Relaxed structures from a DFT study of these cases:
- the reaction Al(SCH3)2* + F* + CH3SH(g) → Al(SCH3)3* + HF(g) at a top Al atom (originally bonded to 3 F and 3 O) on fluorinated α-Al2O3(0001), with 10.2 F per nm²
- the reaction Al(SCH3)3* → Al vacancy + Al(SCH3)3(g) at a top Al atom (originally bonded to 3 F and 3 O) on fluorinated α-Al2O3(0001), with 10.2 F per nm²
- the reaction Al* + 3 F* → Al vacancy + AlF3(g) at a top Al atom (originally bonded to 3 F and 3 O) on fluorinated α-Al2O3(0001), with 10.2 F per nm²
- the reaction Al* + 3 F* + 3 CH3SH(g) → Al vacancy + Al(SCH3)3(g) + 3 HF(g) at a top Al atom (originally bonded to 3 F and 3 O) on fluorinated α-Al2O3(0001), with 10.2 F per nm²
- a top Al atom (originally bonded to 3 F and 3 O) carrying 2 SCH3 (the surface has 2 F fewer) on fluorinated α-Al2O3(0001), with 10.2 F per nm²
- a top Al atom (originally bonded to 3 F and 3 O) carrying 3 SCH3 (the surface has 3 F fewer) on fluorinated α-Al2O3(0001), with 10.2 F per nm²

They can include metastable forms and reference structures, such as a clean host or a free molecule. Learned potentials proposed many of the starting structures, and made any amorphous part.

A slab (Al56C3F25H9O70S3), relaxed in r2SCAN+rVV10 with the first 42 atoms held:
166
Lattice="12.5758 0 0 -6.2879 10.891 0 0 0 30" pbc="T T F"
F 8.126 1.446 6.001
F 3.639 3.002 6.001
F -0.848 4.56 6
F 7.23 6.113 6.001
F 2.74 7.672 6
F -1.755 9.225 6
F 6.331 10.783 6
Al 0.031 0.167 7.603
Al 8.114 1.724 7.604
Al 3.624 3.28 7.603
Al -0.867 4.836 7.604
Al 7.217 6.391 7.604
Al 2.726 7.947 7.604
Al -1.766 9.503 7.603
F 8.436 0.029 8.319
F 3.944 1.584 8.319
F -0.547 3.14 8.318
F 7.538 4.697 8.318
F 3.046 6.253 8.318
F -1.445 7.808 8.318
F 6.639 9.364 8.318
O 11.106 0.622 8.385
O 1.325 1.072 8.357
O 6.614 2.178 8.385
O 9.409 2.628 8.357
O 2.123 3.734 8.385
O 4.918 4.184 8.357
O -2.368 5.29 8.385
O 0.427 5.74 8.357
O 5.716 6.846 8.385
O -4.065 7.295 8.357
O 1.225 8.402 8.385
O 4.02 8.852 8.357
O -3.267 9.957 8.384
O -0.472 10.407 8.357
Al 5.508 1.033 9.221
Al 1.017 2.589 9.221
Al 9.102 4.145 9.221
Al 4.61 5.701 9.221
Al 0.118 7.257 9.221
Al -4.372 8.813 9.221
Al 3.712 10.369 9.221
Al 2.667 0.475 9.541
Al 10.748 2.033 9.539
Al 6.253 3.58 9.547
Al 1.765 5.136 9.542
Al -2.726 6.689 9.543
Al 5.358 8.247 9.538
Al 0.868 9.809 9.538
O 4.295 0.104 10.474
O 6.814 0.52 10.493
O 9.612 0.906 10.467
O -0.199 1.668 10.451
O 2.326 2.08 10.488
O 5.12 2.453 10.477
O 7.875 3.231 10.467
O 10.407 3.649 10.486
O 0.635 4.014 10.466
O 3.387 4.781 10.463
O 5.914 5.196 10.479
O 8.712 5.573 10.481
O -1.109 6.334 10.471
O 1.422 6.754 10.48
O 4.222 7.125 10.468
O 6.987 7.882 10.475
O -3.068 8.303 10.493
O -0.271 8.685 10.471
O 2.495 9.444 10.461
O 5.021 9.859 10.481
O -4.755 10.235 10.468
Al 0.02 0.022 11.272
Al 8.089 1.576 11.305
Al 3.605 3.124 11.32
Al -0.877 4.672 11.316
Al 7.188 6.219 11.297
Al 2.707 7.783 11.289
Al -1.781 9.346 11.286
Al 5.382 1.042 11.844
Al 0.903 2.603 11.822
Al 8.953 4.173 11.839
Al 4.455 5.699 11.818
Al -0.009 7.242 11.812
Al -4.492 8.797 11.814
Al 3.586 10.362 11.795
O 8.39 0.15 12.642
O 11.179 0.502 12.6
O 1.083 0.949 12.648
O 6.694 2.041 12.644
O 9.178 2.529 12.626
O -0.617 3.232 12.616
O 2.197 3.607 12.646
O 4.699 4.069 12.624
O 0.196 5.611 12.628
O 5.758 6.726 12.638
O 1.272 8.302 12.615
O 3.793 8.706 12.634
O 6.57 9.458 12.633
O -3.203 9.847 12.625
O 3.866 1.674 12.657
O 7.436 4.81 12.679
O -2.33 5.158 12.695
O 2.949 6.361 12.656
O 8.308 7.142 12.667
O -1.51 7.924 12.656
O -0.682 10.282 12.706
Al 2.689 0.554 13.543
Al 10.773 2.111 13.462
Al 0.971 9.91 13.513
Al 6.252 3.629 13.587
Al 1.8 5.209 13.634
Al -2.632 6.789 13.598
Al 5.415 8.326 13.558
Al 8.073 1.641 13.941
Al 3.514 3.115 13.939
Al -0.966 4.643 13.947
Al 7.096 6.263 13.882
Al 2.583 7.782 13.878
Al -1.877 9.325 13.88
Al 6.181 10.821 13.859
F 6.991 0.4 14.692
F 5.061 2.746 14.717
F 0.616 4.277 14.721
O 1.479 6.691 14.746
O 6.77 7.793 14.736
O -3.02 8.234 14.732
O 2.256 9.314 14.75
O 5.033 9.714 14.697
F -2.262 10.804 14.729
O 9.609 1.154 14.821
O 2.476 1.943 14.78
O 7.564 3.09 14.793
O -1.891 3.399 14.789
O 3.203 4.666 14.77
O 6.044 5.125 14.835
O -1.329 6.201 14.776
F 4.164 7.237 14.786
O -0.454 1.389 14.891
F -0.358 8.825 14.853
O -4.863 10.55 14.919
F 8.49 5.699 15.015
Al 3.54 10.333 15.343
Al -4.542 8.804 15.437
Al 4.474 5.562 15.535
Al -0.03 7.108 15.503
Al 1.148 1.373 15.682
Al 7.767 4.301 16.005
Al 10.794 2.16 16.085
H 1.719 4.105 16.825
F 4.266 5.927 17.122
F -0.015 7.258 17.139
F -4.557 8.889 17.092
S 9.608 3.736 17.317
F 6.786 4.601 17.312
H 5.966 9.833 17.427
S 10.13 0.168 17.453
S 0.346 2.214 17.592
C 1.138 3.872 17.713
H 0.341 4.603 17.837
C 5.185 10.037 18.155
H 4.749 9.096 18.483
H 1.778 3.862 18.59
H 8.195 2.331 18.71
C 8.886 3.151 18.88
H 5.601 10.571 19.005
H 8.363 3.989 19.332
H 9.703 2.823 19.519

A slab (Al56C3F25H9O70S3), relaxed in r2SCAN+rVV10 with the first 42 atoms held:
166
Lattice="12.5758 0 0 -6.2879 10.891 0 0 0 30" pbc="T T F"
F 8.126 1.446 6.001
F 3.639 3.002 6.001
F -0.848 4.56 6
F 7.23 6.113 6.001
F 2.74 7.672 6
F -1.755 9.225 6
F 6.331 10.783 6
Al 0.031 0.167 7.603
Al 8.114 1.724 7.604
Al 3.624 3.28 7.603
Al -0.867 4.836 7.604
Al 7.217 6.391 7.604
Al 2.726 7.947 7.604
Al -1.766 9.503 7.603
F 8.436 0.029 8.319
F 3.944 1.584 8.319
F -0.547 3.14 8.318
F 7.538 4.697 8.318
F 3.046 6.253 8.318
F -1.445 7.808 8.318
F 6.639 9.364 8.318
O 11.106 0.622 8.385
O 1.325 1.072 8.357
O 6.614 2.178 8.385
O 9.409 2.628 8.357
O 2.123 3.734 8.385
O 4.918 4.184 8.357
O -2.368 5.29 8.385
O 0.427 5.74 8.357
O 5.716 6.846 8.385
O -4.065 7.295 8.357
O 1.225 8.402 8.385
O 4.02 8.852 8.357
O -3.267 9.957 8.384
O -0.472 10.407 8.357
Al 5.508 1.033 9.221
Al 1.017 2.589 9.221
Al 9.102 4.145 9.221
Al 4.61 5.701 9.221
Al 0.118 7.257 9.221
Al -4.372 8.813 9.221
Al 3.712 10.369 9.221
Al 2.669 0.473 9.545
Al 10.747 2.026 9.54
Al 1.765 5.133 9.545
Al -2.728 6.694 9.537
Al 5.362 8.251 9.534
Al 0.866 9.81 9.541
Al 6.251 3.58 9.551
O 6.99 7.893 10.448
O 4.3 0.114 10.471
O 6.816 0.522 10.494
O 9.612 0.904 10.471
O -0.204 1.672 10.47
O 2.322 2.086 10.492
O 5.121 2.454 10.489
O 7.879 3.221 10.468
O 10.411 3.638 10.489
O 0.621 4.011 10.483
O 3.383 4.777 10.466
O 5.914 5.2 10.474
O 8.718 5.567 10.468
O -1.103 6.329 10.475
O 1.42 6.746 10.491
O 4.22 7.125 10.458
O -3.057 8.305 10.474
O -0.267 8.682 10.47
O 2.494 9.444 10.463
O 5.016 9.863 10.479
O -4.752 10.245 10.466
Al 0.02 0.01 11.3
Al 8.086 1.564 11.307
Al 3.604 3.12 11.323
Al -0.896 4.677 11.304
Al 7.197 6.241 11.286
Al 2.716 7.787 11.282
Al -1.783 9.351 11.283
Al 0.89 2.593 11.82
Al 8.934 4.165 11.821
Al 4.487 5.692 11.807
Al -0.008 7.24 11.815
Al -4.48 8.817 11.81
Al 3.597 10.358 11.799
Al 5.368 1.051 11.871
O 8.394 0.147 12.648
O 11.19 0.49 12.612
O 9.197 2.521 12.629
O 4.691 4.059 12.627
O 7.422 4.817 12.629
O 2.975 6.364 12.642
O 5.762 6.75 12.605
O 8.303 7.165 12.615
O -1.498 7.907 12.648
O 1.281 8.289 12.619
O 3.795 8.704 12.639
O 6.57 9.474 12.589
O -3.17 9.851 12.599
O 1.079 0.978 12.671
O 3.846 1.667 12.697
O 6.697 2.05 12.674
O -0.641 3.219 12.715
O 2.172 3.612 12.653
O -2.32 5.142 12.668
O 0.204 5.572 12.656
O -0.664 10.284 12.702
Al 10.749 2.039 13.471
Al 5.458 8.352 13.526
Al 0.971 9.905 13.518
Al 1.855 5.229 13.554
Al -2.668 6.793 13.595
Al 2.642 0.522 13.663
Al 6.296 3.679 13.653
Al 8.057 1.643 13.939
Al 3.561 3.099 13.926
Al -1.025 4.647 13.918
Al 7.083 6.256 13.866
Al 2.595 7.775 13.877
Al -1.876 9.335 13.859
Al 6.277 10.84 13.926
F 7.01 0.408 14.71
F 5.104 2.754 14.741
F 8.657 5.713 14.666
O 1.472 6.643 14.719
O 6.786 7.78 14.718
O -2.968 8.219 14.709
O 5.066 9.73 14.668
F -2.224 10.819 14.731
O 9.63 1.104 14.811
O 2.43 2.006 14.812
O 7.725 3.189 14.753
F 0.566 4.105 14.842
O 3.161 4.645 14.764
O 5.982 5.161 14.754
O -1.298 6.177 14.768
F 4.127 7.242 14.827
F -0.328 8.839 14.815
O 2.253 9.292 14.759
O -4.781 10.422 14.768
O -0.474 1.506 14.875
O 10.506 3.485 14.955
Al 3.565 10.267 15.348
Al -4.495 8.785 15.413
Al 0.925 2.438 15.477
Al 4.462 5.552 15.494
Al -0.027 7.14 15.469
Al 8.9 4.114 15.729
Al 10.701 1.944 16.186
F 9.314 5.245 16.905
F 4.384 5.78 17.12
F 0.027 7.358 17.096
F -4.388 8.736 17.065
H 5.576 8.799 17.221
H 6.521 10.301 17.248
H -0.873 4.905 17.277
S 8.777 2.466 17.388
S 0.04 2.657 17.537
H 0.912 4.926 17.495
S 4.149 10.761 17.471
C 5.675 9.778 17.679
C -0.026 4.475 17.807
H 5.835 9.664 18.748
H 9.793 4.099 18.845
H -0.154 4.626 18.875
C 9.402 3.094 18.976
H 10.157 2.409 19.359
H 8.557 3.118 19.66

A slab (Al56C3F25H9O70S3), relaxed in r2SCAN+rVV10 with the first 42 atoms held:
166
Lattice="12.5758 0 0 -6.2879 10.891 0 0 0 30" pbc="T T F"
F 8.126 1.446 6.001
F 3.639 3.002 6.001
F -0.848 4.56 6
F 7.23 6.113 6.001
F 2.74 7.672 6
F -1.755 9.225 6
F 6.331 10.783 6
Al 0.031 0.167 7.603
Al 8.114 1.724 7.604
Al 3.624 3.28 7.603
Al -0.867 4.836 7.604
Al 7.217 6.391 7.604
Al 2.726 7.947 7.604
Al -1.766 9.503 7.603
F 8.436 0.029 8.319
F 3.944 1.584 8.319
F -0.547 3.14 8.318
F 7.538 4.697 8.318
F 3.046 6.253 8.318
F -1.445 7.808 8.318
F 6.639 9.364 8.318
O 11.106 0.622 8.385
O 1.325 1.072 8.357
O 6.614 2.178 8.385
O 9.409 2.628 8.357
O 2.123 3.734 8.385
O 4.918 4.184 8.357
O -2.368 5.29 8.385
O 0.427 5.74 8.357
O 5.716 6.846 8.385
O -4.065 7.295 8.357
O 1.225 8.402 8.385
O 4.02 8.852 8.357
O -3.267 9.957 8.384
O -0.472 10.407 8.357
Al 5.508 1.033 9.221
Al 1.017 2.589 9.221
Al 9.102 4.145 9.221
Al 4.61 5.701 9.221
Al 0.118 7.257 9.221
Al -4.372 8.813 9.221
Al 3.712 10.369 9.221
Al 2.667 0.475 9.541
Al 10.748 2.033 9.539
Al 6.252 3.58 9.548
Al 1.766 5.135 9.542
Al -2.726 6.689 9.544
Al 5.358 8.247 9.539
Al 0.868 9.809 9.538
O 4.295 0.104 10.474
O 6.814 0.52 10.492
O 9.612 0.906 10.468
O -0.199 1.668 10.451
O 2.326 2.08 10.488
O 5.12 2.453 10.477
O 7.875 3.231 10.467
O 10.407 3.649 10.486
O 0.635 4.014 10.466
O 3.387 4.78 10.463
O 5.914 5.196 10.48
O 8.712 5.573 10.481
O -1.109 6.334 10.471
O 1.422 6.754 10.48
O 4.222 7.125 10.468
O 6.987 7.883 10.475
O -3.068 8.303 10.493
O -0.271 8.685 10.471
O 2.495 9.444 10.462
O 5.021 9.859 10.481
O -4.755 10.235 10.468
Al 0.02 0.022 11.272
Al 8.089 1.576 11.306
Al 3.604 3.125 11.32
Al -0.877 4.672 11.316
Al 7.188 6.219 11.297
Al 2.707 7.783 11.289
Al -1.781 9.346 11.286
Al 5.382 1.042 11.845
Al 0.902 2.603 11.822
Al 8.953 4.174 11.839
Al 4.456 5.699 11.818
Al -0.009 7.242 11.812
Al -4.492 8.797 11.815
Al 3.586 10.362 11.795
O 8.39 0.15 12.642
O 11.178 0.502 12.6
O 1.083 0.949 12.648
O 6.694 2.041 12.645
O 9.177 2.529 12.626
O -0.617 3.232 12.616
O 2.197 3.607 12.646
O 4.699 4.068 12.624
O 0.196 5.611 12.628
O 5.759 6.726 12.638
O 1.272 8.303 12.615
O 3.793 8.706 12.635
O 6.57 9.458 12.633
O -3.203 9.847 12.625
O 3.865 1.674 12.657
O 7.436 4.81 12.679
O -2.33 5.158 12.695
O 2.949 6.361 12.656
O 8.308 7.142 12.668
O -1.511 7.924 12.656
O -0.682 10.282 12.706
Al 2.689 0.554 13.543
Al 10.773 2.111 13.461
Al 0.97 9.91 13.513
Al 6.251 3.63 13.588
Al 1.8 5.209 13.635
Al -2.632 6.789 13.598
Al 5.415 8.326 13.558
Al 8.073 1.641 13.941
Al 3.514 3.115 13.939
Al -0.966 4.643 13.947
Al 7.096 6.262 13.882
Al 2.583 7.782 13.878
Al -1.877 9.324 13.88
Al 6.181 10.821 13.859
F 6.991 0.4 14.692
F 5.06 2.745 14.717
F 0.616 4.277 14.721
O 1.479 6.692 14.746
O 6.771 7.793 14.736
O -3.02 8.234 14.732
O 2.256 9.314 14.75
O 5.034 9.715 14.697
F -2.262 10.803 14.728
O 9.609 1.154 14.821
O 2.476 1.943 14.78
O 7.564 3.089 14.794
O -1.891 3.399 14.789
O 3.202 4.665 14.77
O 6.042 5.126 14.833
O -1.329 6.201 14.776
F 4.164 7.238 14.786
O -0.453 1.389 14.891
F -0.357 8.826 14.852
O -4.862 10.549 14.919
F 8.491 5.698 15.016
Al 3.54 10.333 15.343
Al -4.542 8.804 15.437
Al 4.473 5.563 15.534
Al -0.031 7.109 15.503
Al 1.149 1.371 15.683
Al 7.774 4.299 16.006
Al 10.796 2.159 16.085
H 1.733 4.096 16.829
F 4.266 5.927 17.121
F -0.02 7.262 17.139
F -4.555 8.89 17.093
S 9.613 3.735 17.319
F 6.791 4.6 17.31
H 5.97 9.839 17.445
S 10.13 0.169 17.452
S 0.349 2.212 17.593
C 1.145 3.868 17.713
H 0.349 4.602 17.829
C 5.178 10.034 18.162
H 4.737 9.09 18.476
H 1.779 3.859 18.595
H 8.18 2.342 18.705
C 8.891 3.144 18.88
H 5.58 10.56 19.024
H 8.392 3.988 19.348
H 9.705 2.79 19.508
